Calculated properties

| Crystal | Space group | Method | Shear modulus [GPa] | Young's modulus [GPa] | experiment |
|---|---|---|---|---|---|
| SmOsGe | I4/mmm | r2SCAN | 60 | 148 | - |
| Ca₉Pt₂O₉ | I4/mmm | r2SCAN | 68 | 171 | - |
| paraelectric LiNbO₃ | - | r²SCAN+rVV10 | 103 | 255 | LiNbO3 (R3c): shear modulus = 68 GPa, Young's modulus = 170 GPa |
| CaSnTeO6 | P-31c | r²SCAN+rVV10 | 57 | 146 | - |
| Ga₇As₃O₁₈ | P2₁/c | r²SCAN+rVV10 | 107 | 278 | - |
| HgMoO₄ | I4₁/a | r²SCAN+U | 13 | 36 | - |
| Mn₄Co₄Rh₄SnSb₃ | P4̄3m | r2SCAN | 74 | 194 | - |
| Ti₃Os₂Bi₂ | I4/mmm | r2SCAN | 34 | 86 | - |
| Mn₂Ti₃SnO₁₂ | Cmmm | r²SCAN+U | 118 | 303 | - |
| Sr7Sn10As12 | C2/m | r²SCAN+rVV10 | 33 | 80 | - |
| Tl₂TiO₃ | Pnma | r²SCAN+rVV10 | 16 | 42 | - |
| YbHgSn₂P₂ | P3̄m1 | r²SCAN+rVV10 | 21 | 53 | - |